crystal & symmetry & case & method & result \\
\hline
Sr2CuB2O6(001) surface & P21/c & outermost layer 2 O, subsurface SrB & r2SCAN meta-GGA & change in distance of the outermost O atoms from the slab midplane on relaxation -0.03 Å \\
WP2 & Cmc21 & (100) surface, ending in WP2 over WP2 & r2SCAN meta-GGA & change in distance of the outermost W atoms from the slab midplane on relaxation -0.19 Å \\
WCr2Ba3O9(11-20) surface & P63/mmc & outermost layer 2 O, subsurface O & r2SCAN+U & change in distance of the outermost O atoms from the slab midplane on relaxation -0.20 Å \\
CuZrGe(001) surface & Pnma & outermost layer Cu, subsurface Ge & r2SCAN meta-GGA & change in distance of the outermost Cu atoms from the slab midplane on relaxation -0.07 Å \\
GeB3(011) surface & Imma & outermost layer 2 B, subsurface GeB3 & r2SCAN meta-GGA & change in distance of the outermost B atoms from the slab midplane on relaxation -0.07 Å \\
BiCuOSe (bismuth copper oxyselenide) & P4/nmm & (102) surface, outermost layer CuO, subsurface Se & r2SCAN meta-GGA & change in distance of the outermost O atoms from the slab midplane on relaxation -0.18 Å; change in distance of the outermost Cu atoms from the slab midplane on relaxation -0.72 Å \\
TaHf3N(110) surface & Pm-3m & outermost layer a half layer of Hf, subsurface HfTaN & r2SCAN meta-GGA & change in distance of the outermost Hf atoms from the slab midplane on relaxation -0.42 Å \\
La6Sb5Te(10-1) surface & C2/m & outermost layer La6Sb5Te, subsurface La6Sb5Te & r2SCAN+rVV10 & change in distance of the outermost La atoms from the slab midplane on relaxation -0.12 Å; change in distance of the outermost Sb atoms from the slab midplane on relaxation 0.07 Å; change in distance of the outermost Te atoms from the slab midplane on relaxation 0.09 Å \\
C12H12Br2N2Zn(01-2) surface & P-1 & outermost layer Br, subsurface H & r2SCAN+rVV10 & change in distance of the outermost Br atoms from the slab midplane on relaxation 0.00 Å \\
NpAsSe(001) surface & P21/m & outermost layer Se, subsurface Np & r2SCAN meta-GGA & change in distance of the outermost Se atoms from the slab midplane on relaxation 0.09 Å \\
Ge4SeS3(001) surface & P-1 & outermost layer 2 Ge, subsurface 2 S & r2SCAN+rVV10 & change in distance of the outermost Ge atoms from the slab midplane on relaxation -0.03 Å \\
stannite SnHgCu2Te4(101) surface & - & outermost layer a half layer of Hg, subsurface Te & r2SCAN+rVV10 & change in distance of the outermost Hg atoms from the slab midplane on relaxation -1.17 Å \\
Ag2Sr(001) surface & Imma & outermost layer Sr, subsurface 2 Ag & r2SCAN meta-GGA & change in distance of the outermost Sr atoms from the slab midplane on relaxation -0.18 Å \\
SrMnO3 (strontium manganite) & Pm-3m & (211) surface, outermost layer a half layer of O, subsurface SrMnO & r2SCAN+U & change in distance of the outermost O atoms from the slab midplane on relaxation 0.40 Å \\
Ni3Pt & Pmmm & (001) surface, ending in half a plane of Ni over Ni and Pt & r2SCAN meta-GGA & change in distance of the outermost Ni atoms from the slab midplane on relaxation -0.12 Å \\
Zn2MgS3(110) surface & Cmc21 & outermost layer MgZnS2, subsurface Zn2S2 & r2SCAN meta-GGA & change in distance of the outermost S atoms from the slab midplane on relaxation 0.12 Å; change in distance of the outermost Mg atoms from the slab midplane on relaxation -0.35 Å; change in distance of the outermost Zn atoms from the slab midplane on relaxation -0.44 Å \\
double perovskite MnCoNd2O6(010) surface & - & outermost layer O, subsurface O and Nd & r2SCAN+U & change in distance of the outermost O atoms from the slab midplane on relaxation -0.24 Å \\
Tb2Ni2Zn & Immm & (011) surface, ending in Tb over Ni & r2SCAN meta-GGA & change in distance of the outermost Tb atoms from the slab midplane on relaxation 0.06 Å \\
FeSc2Ge2(100) surface & C2/m & outermost layer Ge, subsurface Sc and Ge & r2SCAN meta-GGA & change in distance of the outermost Ge atoms from the slab midplane on relaxation -0.24 Å \\
B2 RuTi(110) surface & - & outermost layer RuTi, subsurface RuTi & r2SCAN meta-GGA & change in distance of the outermost Ti atoms from the slab midplane on relaxation 0.01 Å; change in distance of the outermost Ru atoms from the slab midplane on relaxation -0.15 Å \\
Cd3Er(001) surface & Cmcm & outermost layer Cd3Er, subsurface Cd3Er & r2SCAN meta-GGA & change in distance of the outermost Er atoms from the slab midplane on relaxation -0.06 Å; change in distance of the outermost Cd atoms from the slab midplane on relaxation 0.13 Å \\
Al2BaSi2(010) surface & Cmcm & outermost layer Ba, subsurface 2 Al & r2SCAN meta-GGA & change in distance of the outermost Ba atoms from the slab midplane on relaxation -0.15 Å \\
CdHg2(101) surface & I4/mmm & outermost layer Hg, subsurface Cd & r2SCAN meta-GGA & change in distance of the outermost Hg atoms from the slab midplane on relaxation -0.06 Å \\
antifluorite dimagnesium carbide(110) surface & - & outermost layer Mg2C, subsurface Mg2C & r2SCAN meta-GGA & change in distance of the outermost Mg atoms from the slab midplane on relaxation 0.02 Å; change in distance of the outermost C atoms from the slab midplane on relaxation -0.14 Å \\
Al2FeMn(101) surface & I4/mmm & outermost layer a half layer of Mn, subsurface Al & r2SCAN meta-GGA & change in distance of the outermost Mn atoms from the slab midplane on relaxation -0.07 Å \\
thiospinel Ir2CuS4(111) surface & - & outermost layer a half layer of Ir, subsurface Cu & r2SCAN meta-GGA & change in distance of the outermost Ir atoms from the slab midplane on relaxation -0.15 Å \\
FeB-type TiSi & Pnma & (001) surface, ending in Ti over Si & r2SCAN meta-GGA & change in distance of the outermost Ti atoms from the slab midplane on relaxation -0.16 Å \\
Nb2Mg4O9(10-11) surface & P-3c1 & outermost layer O (out of 3 O), subsurface Mg (out of Mg2Nb), O (out of 3 O), 2 O (out of 3 O), MgNb (out of Mg2Nb), 2 O (out of 3 O) and Mg2Nb & r2SCAN meta-GGA & change in distance of the outermost O atoms from the slab midplane on relaxation -0.10 Å \\
InRu2Y6(100) surface & Immm & outermost layer Y, subsurface Y and Y2Ru2In & r2SCAN meta-GGA & change in distance of the outermost Y atoms from the slab midplane on relaxation -0.33 Å \\
Sr4BiSbO & I4mm & (110) surface, ending in half a plane of Sr over Sr2BiSbO & r2SCAN+rVV10 & change in distance of the outermost Sr atoms from the slab midplane on relaxation -0.24 Å \\
In3Hf2Mg(110) surface & Cmmm & outermost layer a half layer of In, subsurface In and Hf & r2SCAN meta-GGA & change in distance of the outermost In atoms from the slab midplane on relaxation -0.10 Å \\
Ru2SrBa3O9(010) surface & C2/c & outermost layer a half layer of Ba2Sr2, subsurface O & r2SCAN meta-GGA & change in distance of the outermost Sr atoms from the slab midplane on relaxation -0.04 Å; change in distance of the outermost Ba atoms from the slab midplane on relaxation -0.42 Å \\